Calculated properties

MgSn2HgTe4 (P2/m) by DFT (PBEsol) => ⟨d⟩ from the Te site to its 6 NNs 3.067 Å
Na2AcLuTe4 (P2/m) by HSE06 hybrid DFT => ⟨d⟩ from the Te site to its 6 NNs 3.244 Å